Simulation summary

Pb2ZrBa3O9 (P-3m1) (on the lattice of Ba3ZrTi2O9) was studied in HSE06 hybrid DFT, where its calculated lowest direct bandgap equals 3.652 eV.
Within GGA-PBE, hexagonal close-packed titanium (remark: without LO-TO splitting) is found to have a top zone-centre optical mode of 180 1/cm.
Within GGA-PBE, Cr2Sc3Si3 (Cmcm) is found to have a highest spin magnetic moment among all atomic sites of 1.880 Bohr magnetons.
Sb2RuFeO6 (R3) was studied in vdW-DF-C09, where its DOS near EF (about ±0.2 eV) equals 0.617 states/eV per atom, its spin polarisation of the electronic states near the Fermi level equals 29.34 % and its highest spin magnetic moment among all atomic sites equals 3.560 Bohr magnetons.
Within DFT-LDA, NiPtFeMn (Pmmm) (-1.2% biaxial strain in the (001) plane) is found to have a length of lattice vector a of 3.542 angstrom, a length of lattice vector b of 3.551 angstrom, a lattice parameter c of 3.696 angstrom, a mass per unit volume of 13.02 g/cm³, a mean distance to the closest neighbouring atom of 2.508 angstrom and a shortest bond length from Pt to its first coordination sphere of 2.508 angstrom.
SnGe2Te3 (I4/mmm) was studied in GGA-PBEsol, where its volume equals 27.5 Å^3/atom.
Within PET-OMat-S (machine-learned potential), TlFe3S3 (P63/m) (remark: without LO-TO splitting) is found to have a top zone-centre optical mode of 320 1/cm.
SiGe (Cm) was studied in r2SCAN meta-GGA, where its volume equals 21.3 Å^3/atom.